Computed values

Within DFT (r2SCAN), orthorhombic Ta6Ag3Au (space group Amm2) is found to have an average distance from Au to its 14 nearest neighbors of 3.025 Å.